DFT results

[DFT-r2SCAN] undercoordinated C site (three Si neighbors, one dangling bond) to which H has been added near the boundary between SiO2 and the polar planes of 4H-SiC, 0.9 Å into the 4H-SiC from interface 2, the C face, (000-1), of 4H-SiC against SiO2 (remark: one site in one model; a lower structure may be missing; the same calculation in HSE06 missed its lab check): binding energy (positive if bound) relative to interstitial H 7.0 Å into the 4H-SiC (Fermi level at the VBM of 4H-SiC) = 3.03 eV, binding energy (positive if bound) relative to interstitial H 7.0 Å into the 4H-SiC (Fermi level at mid-gap of 4H-SiC) = 4.33 eV, binding energy (positive if bound) relative to interstitial H 7.0 Å into the 4H-SiC (Fermi level at the CBM of 4H-SiC) = 2.09 eV